Simulation summary

amorphous InGaZnO4 of low density (5.53 g/cm³), In atom (bonded to 5 O at 2.03 to 2.15 Å), defect-free, quenched sample 5 by LAK on r2SCAN geometries (remark: such values missed their lab check, which had only other elements; a learned potential made the glass) -> ¹¹⁵In quadrupolar coupling constant C_Q 319 MHz